DFT results

At the r²SCAN level, Rh diffusing interstitially in TaB2 [P6/mmm, hexagonal] shows a magnetic moment of Rh (in the lowest state) of 0 μB, a relaxation volume (in the lowest state) of 24.2 Å³ and a shortest Rh-B distance (in the lowest state) of 1.99 Å.